Computed values

Q: What does r²SCAN+rVV10 with HSE06 band edges give for a Cr-on-Bi substitution in Bi2OS2 (space group P4/nmm) (site 2c at 0.25 0.25 0.09)?
A: The unpaired electrons (charge +4) is 3.